DFT results

Task: estimate the SevenNet-0 (machine-learned potential) result for Hf2InO (P63/mmc) (remark: doubtful: it relaxed to a cell whose proportions differ from the given one's by over 8%).
Answer: C44 54.28 GPa, ν (Hill average) 0.402, polycrystalline longitudinal elastic wave velocity v_l 4.141 km s⁻¹, speed of sound (shear waves, polycrystal) 1.680 km s⁻¹ and Debye temperature from elastic wave velocities 222.3 K

Q: What does PET-OMAD-S (machine-learned potential) give for AuIr2Zr (P4/mmm, no. 123)?
A: The C44 is 139.4 GPa, the ν (Hill average) is 0.276, the polycrystalline longitudinal elastic wave velocity v_l is 4.809 km s⁻¹, the speed of sound (shear waves, polycrystal) is 2.675 km s⁻¹ and the Debye temperature from elastic wave velocities is 353.3 K.